[DFT-PBE] ScAlIn₂O₆ [R3] (remark: doubtful: it includes the strain energy of another functional's geometry): energy of mixing from ScInO3 and AlInO3 in the R32 structure = 0.571 meV/atom